First-principles data

Task: estimate the BLYP result for a (010)-oriented Pb2SnS3 surface [No. 59] (d_slab = 6.2 Å).
Answer: VBM depth below vacuum 3.9 eV